hexagonal TiB$_2$ (P6/mmm), F$_{\mathrm{i}}$ diffusion, at the highest saddle for diffusion in three dimensions, F next to 2 B by r²SCAN (remark: rough, from a coarse k-mesh) -> Ω$_{rel}$ 14.8 Å³
wurtzite GaN, Mn atom occupying a Ga lattice site complexed with a Mg atom occupying a Ga lattice site, in its lowest form at each charge by HSE06 (remark: not checked against measurements) -> Ω$_{rel}$ at q = 0 2.1 Å³, biaxial strain coefficient of the formation energy, (001) plane, tensile strain positive, charge state q = 0 -91 meV/%, lowest slope of formation energy vs. tensile strain among defect orientations, uniaxial stress along [100], charge 0 -69 meV/%, strain derivative of the defect formation energy for uniaxial stress along [100] (tensile strain positive), charge state 0, maximum over defect orientations -12 meV/%